Computed values

crystal, system, method, electron work function [eV]
Ru, "slab cut parallel to the (0001) plane, roughly 11 Å in thickness, outermost Ru sites occupied by Mo", optB88-vdW, 4.64
CoCuAl, "(100) film, about 7 Å thick, with In for the outermost Al", PBE, 4.26